First-principles data

Crystal & Space group & System & Method & Remark & Result \\
\hline
tetragonal GaGe2Bi & I-42d & As_Ge, 1 in 16 & r2SCAN & - & lattice constant a 6.042 Å; lattice constant c 12.11 Å; mean distance from the doped site to its 4 nearest neighbours 2.664 Å; change in volume per atom 0.524 % \\
tetragonal CrNa2O4(100) slab & I-42m & 8.3 Å film & HSE12s & - & ionization energy 8.2 eV \\
monoclinic Al4Pd2Mn & C2/m & - & LAK & - & net magnetic moment 0.5 μB/atom \\
Ni2ZrMg & - & (010)-oriented film, about 10 Å thick (on the ordered crystal's own axes) & r2SCAN & - & density of states within about 0.2 eV of the Fermi level 0.723 states/eV per atom \\
rhombohedral Mo3Se3I & R-3 & neutral I_Mo, 28-atom cell & PBEsol & - & density of states within about 0.4 eV of the Fermi level 0.484 states/eV per atom \\
In2PbCl2Br2 & P-1 & Ga substituting for Pb, 1 in 5 & HSE06 & doubtful: it includes the strain energy of another functional's geometry & substitution energy 1.5 eV \\
KBiSSe & R3m & (11-20) surface, 10.4 Å film & PBEsol & - & calculated band gap 1.3 eV \\
Hf5CN4 & C2/m & (100) surface, 9.2 Å film & r²SCAN+SOC & - & work function 4.0 eV \\
K2N2Cl & - & (010)-oriented film, about 8 Å thick (on the ordered crystal's own axes), with Cs for the outermost K & PBEsol & - & work function 1.1 eV \\
FeCo3B4 & Pm & - & LDA & doubtful: it includes the strain energy of another functional's geometry & formation energy -0.5 eV/atom \\
monoclinic Sn5GeSe6(010) slab & C2/m & 6.2 Å film & PBEsol & - & work function 4.3 eV \\
tetragonal TcSr2O4(001) slab & I4/mmm & 12.8 Å film & r²SCAN+rVV10 & - & density of states within about 0.2 eV of the Fermi level 0.322 states/eV per atom \\
Hf3ZnO & Cmcm & In substituting for Zn, 1 in 6 & r2SCAN & - & density of states within about 0.4 eV of the Fermi level 0.516 states/eV per atom \\
tetragonal Ti5HfC3N3 & P4mm & neutral Vac_N (site 2 of 3), 48-atom cell & r²SCAN+SOC & - & density of states within about 0.4 eV of the Fermi level 0.305 states/eV per atom \\
hexagonal YLaO3 & P-6m2 & Zr_La, 1 in 6 & r²SCAN+SOC & - & substitution energy 0.5 eV \\
Ca4Co4SiGeN2 & C2/m & - & PBEsol & - & calculated band gap 0.0 eV \\
monoclinic Y2C3N6 & C2/m & As_C (site 2 of 2), 1 in 9 & LDA & - & net spin moment of the cell 1 μB; largest spin moment on one atom 0.223 μB \\
tetragonal AgAuCa6(100) slab & I4/mmm & 7.8 Å film & HSE06 & - & calculated band gap 0.0 eV \\
orthorhombic BaTeSe(100) slab & Imm2 & 8.7 Å film & r²SCAN+SOC & - & density of states within about 0.2 eV of the Fermi level 0.215 states/eV per atom \\
monoclinic Ga5InN3PAs2 & Cm & - & HSE06 & - & density of states within about 0.4 eV of the Fermi level 0.084 states/eV per atom \\
tetragonal Rb2SiH5F & I4mm & neutral Vac_F, 36-atom cell & PBEsol & - & net spin moment of the cell 1 μB; largest spin moment on one atom 0.100 μB \\
NbCo3Ni3Al & Amm2 & Ga substituting for Al, 1 in 4 & r²SCAN+rVV10 & - & substitution energy 0.6 eV \\
NiAs-type MgTe & - & Re_Mg, 1 in 18 & r2SCAN & - & net spin moment of the cell 0.996 μB; largest spin moment on one atom 0.920 μB \\
trigonal GeSi3 & P3m1 & - & r2SCAN & - & calculated widest gap near the Fermi level 0.555 eV; calculated gap between filled and empty levels 0.555 eV \\